Computed values

crystal, space group, case, functional, remark, isotropic ¹³C hyperfine coupling a [MHz], axial ¹³C hyperfine coupling b (A∥ = a + 2b) [MHz], net spin on the atom (in its Voronoi cell) [electrons]
diamond (C), -, "Mo substitutional (MoC), charge +1, spin 1/2, about C2v symmetry, nucleus: C with 4 C at 1.52 to 1.55 Å, 3.91 Å from the atom with the most spin, mean of 4 alike", PBEsol on HSE06 geometries, -, 2.50, 0.65, 0.003
4H-CSi, No. 186, "B–F complex (BSi–FC), 4H polytype, charge +1, spin 1/2, on the hexagonal site of Si and the quasi-cubic site of C, about C1 symmetry, nucleus: C with 4 Si at 1.88 to 1.89 Å, 4.59 Å from the atom with the most spin", PBEsol on HSE06 geometries, this charge is never the stable one, 17.6, 1.29, 0.015